Calculations on CoNi5Cu2 [Pm] with PET-OMat-S (machine-learned potential) yield an average volume per atom of 11.0 A^3/atom.
With PBE+D3(BJ), we obtain for a 2D slab of SnHf3Se8 [P-3m1, no. 164] (1 layer) a vacuum work function of 5.65 eV.
Calculations on substitutional Ni on the Co site (Ni_Co) in fluorite-type CoSi2 [Fm-3m, no. 225] (1 in 8) with DFT-LDA (remark: doubtful: it includes the strain energy of another functional's geometry) yield a substitution energy of 0.15 eV.
With DFT (PBE), we obtain for SnHfO4 (100) [Cmmm, no. 65] (13.6 Å film) (remark: doubtful: it includes the strain energy of another functional's geometry) a surface formation energy of 0.87 J/m².
With PBE+D3(BJ), we obtain for substitutional Br on the S site (Br_S) in Ga4TeSe2S [P3m1, no. 156] (1 in 4) (remark: doubtful) a net magnetic moment of the simulation cell (spin only) of 0.445 μ_B and a largest local spin magnetic moment μ_spin of 0.031 μ_B.
With DFT (PBEsol), we obtain for a (100) film of NaFeAs (about 14 Å thick (on the ordered crystal's own axes), with Pb for the outermost As) (remark: doubtful) a mean distance to the closest neighbouring atom of 2.547 Å, a vertical distance between the top and bottom atoms of 12.76 Å and a distance from a substituted site to the nearest host atom in the film of 2.596 Å.
With HSE06@PBE, we obtain for the (11-20) surface of CuPt-ordered Ga2PAs [R3m] (5.9 Å film) a calculated minimum direct energy gap of 1.208 eV. In the lab, GaP0.5As0.5 (alloy, F-43m) shows a smallest direct gap of 2.04 eV (polycrystal, 1e+17 carriers per cm³, 300 K, electroreflectance).
Calculations on gamma-CuTi (101) (11.1 Å film) with EAM (force field) yield a surface formation energy of 1.65 J/m².
With hybrid DFT (HSE06), we obtain for GeSi3 [P2/m, no. 10] a calculated bandgap energy of 0.81 eV.
Calculations on GeSiN2O [P2_1, no. 4] with MACE-MPA-0 (machine-learned potential) yield an average volume per atom of 13.2 A^3/atom.
With DFT (PBEsol), we obtain for the (10-10) surface of HfTi2N3 [P-3m1] (10.7 Å film) a vacuum work function of 4.09 eV.
With HSE06@PBE, we obtain for substitutional Sb on the Se site (Sb_Se) in GeSSe [Cc, no. 9] (12.5% Sb) a calculated energy of the lowest unoccupied state relative to the highest occupied state of 0.671 eV, a net magnetic moment of the simulation cell (spin only) of 1 μ_B and a largest local spin magnetic moment μ_spin of 0.247 μ_B.